Calculated properties

Ga2SeS (R3m, no. 160)
functional: PET-MAD-S 1.6+D3(BJ) (machine-learned potential)
formation energy: -0.76 eV per atom

In2B2P3Sb (Cmm2, no. 35)
functional: DFT (PBE)
formation energy: 0.14 eV per atom

Li2GaInI6 (Fm-3m, no. 225)
functional: DFT (PBE)
formation energy: -0.59 eV per atom

Hf3Zr2N5 (Immm)
functional: DFT (PBE)
remark: doubtful: it includes the strain energy of another functional's geometry
formation energy: -1.73 eV per atom

In2AlGaAs3Sb (Amm2, no. 38), 50% unlike-species pairs, Amm2 ordering
functional: vdW-DF-cx
remark: doubtful: it includes the strain energy of another functional's geometry
formation energy: -0.22 eV per atom

Li2VSe2 (P-4m2, no. 115)
functional: MACE-MPA-0 (machine-learned potential)
formation energy: -0.81 eV per atom

W4SSe7 (P3m1, no. 156)
functional: r²SCAN+D3(BJ)
formation energy: -0.65 eV per atom

CsCdClI2 (Pmmm, no. 47)
functional: PET-OMat-S (machine-learned potential)
formation energy: -1.23 eV per atom